Simulation summary

r²SCAN+U+rVV10 gives Cs2NaNiCl6 (P-3m1) a magnetization of 0.043 T and a spin polarisation at the Fermi level of 100 %.